{"formula": "[Ta(H3SiO4)2(OH)3(H2O)] in water", "case": "distorted octahedral, singlet, ligand bound by 2 O, protonated at O ×6; ligand, in any protonation state: silicate", "xc": "B3LYP-D4/C-PCM with no outer waters", "O-H bond distance (most positive H) [Å]": 0.971, "vibrational zero-point energy [kJ mol⁻¹]": 419.7, "coordination number of tantalum": 6}
{"formula": "Y2AlGe3", "sg": "Pnma", "case": "r2SCAN structure, axes b < a < c", "xc": "r2SCAN with spin–orbit coupling + Boltzmann transport with a constant mean free path", "remark": "the same calculation in r2SCAN missed its lab check; a component's sign depends on the scattering that is assumed; so anisotropic that a polycrystal's value can lie far from the mean", "295 K ordinary Hall coeff. (low field, B along a, − for electrons, + for holes) [×10⁻¹⁰ m³/C]": -6.10, "weak-field ordinary Hall coefficient at 295 K with the magnetic field along the b axis [×10⁻¹⁰ m³/C]": -1.17, "low-field ordinary Hall coefficient RH at 295 K for B ∥ c [×10⁻¹⁰ m³/C]": 6.42, "ordinary RH at 295 K (low-field limit, directional average, negative if electron-like) [×10⁻¹⁰ m³/C]": -0.284}